First-principles data

[r2SCAN meta-GGA] rhombohedral uranium plutonium oxide (UPu6O12) (R-3, No. 148): volumetric mass density = 10.87 g cm⁻³, energy relative to competing phases = -33 meV/atom, energy of cohesion = 6.68 eV atom⁻¹, DOS(E_F) = 0.90 per eV per atom
[r2SCAN+rVV10] monoclinic copper magnesium indium telluride (CuMgInTe3) (Cm, No. 8): bulk modulus B_0 = 46 GPa
[r2SCAN+U] tetragonal cadmium gold oxide (CdAu2O4) (I41/a, No. 88): shear modulus G = 50 GPa, E-modulus = 132 GPa
[HSE06 with spin-orbit coupling] Ag2MgGeTe4 (I-42m): offset of the lowest direct bandgap above the fundamental bandgap (HSE06 hybrid functional with spin–orbit interaction) = 0.00 eV, SOC-induced band gap narrowing (HSE06) = 0.23 eV
[r2SCAN meta-GGA] tetragonal intermetallic Y5Ni2Bi (I4/mcm, No. 140): net magnetization = 0.00 μ_B/atom
[r2SCAN meta-GGA] Cs2CdSnTe4 (I-4): formation enthalpy = -0.80 eV atom⁻¹
[r2SCAN meta-GGA] Hf3NbC2N2 (R-3m): volumetric mass density = 12.03 g cm⁻³, energy relative to competing phases = 13 meV/atom, energy of cohesion = 7.74 eV atom⁻¹, DOS(E_F) = 0.27 per eV per atom
[r2SCAN meta-GGA] Mo2CoB2 (Immm): V/N = 10.1 Å^3/atom
[HSE06 hybrid DFT] BiO2 (C2/c): a-axis lattice thermal conductivity at 300 K (BTE, HSE06) = 4.34 W/mK, κ_L along b at 300 K (BTE, HSE06) = 3.62 W/mK, lattice thermal conductivity along the c axis at 300 K (BTE, HSE06) = 4.97 W/mK, phonon mean-free-path at a normalised accumulated thermal conductivity of 0.5 at 300 K (Peierls–Boltzmann equation, HSE06) = 21.9 nm, mean phonon thermal conductivity κ_ph at 300 K for isotopically pure material (Boltzmann transport, HSE06) = 4.19 W/mK, 4-phonon scattering normalised by total scattering for heat-transporting modes at 300 K (phonon Boltzmann equation, HSE06 hybrid DFT) = 10.4 %
[r2SCAN meta-GGA] rhombohedral palladium tin fluoride (PdSnF6) (R-3, No. 148), (0001) face: E_surf = 0.61 J/m^2
[Boltzmann equation in r2SCAN+rVV10] monoclinic As1 Sc3 Te3 (P21/m, No. 11) (remark: without scattering by electrons): lattice thermal conductivity anisotropy ratio κ_max/κ_min at 300 K (BTE, r2SCAN) = 1.96, lowest directional κ_L at 300 K (r2SCAN, phonon BTE) = 3.29 W/mK, average κ_lat (r2SCAN+vdW, 300 K) = 4.46 W/mK
[isotropic Eliashberg theory in r2SCAN] cubic intermetallic LiPd3In4 (Im-3m, No. 229): r2SCAN-based critical temperature within the isotropic Migdal–Eliashberg formalism = 0.8 K
[r2SCAN meta-GGA] orthorhombic copper aluminum tin sulfide (CuAlSnS4) (Imma, No. 74): shear modulus G = 45 GPa, E-modulus = 114 GPa
[r2SCAN meta-GGA] Pr2Ni7 (R-3m) (remark: 4f moments left out; the magnetic order is undecided): net magnetization = 0.18 μ_B/atom; vs experiment: Pr2Ni7 (phase not stated): saturation moment per atom = 0.484 μB
[r2SCAN meta-GGA] hexagonal intermetallic YPt2In(10-12) slab (P63/mmc, No. 194): E_surf = 1.27 J/m^2
[r2SCAN meta-GGA] SrPtSi (P213), (210) surface: E_surf = 1.16 J/m^2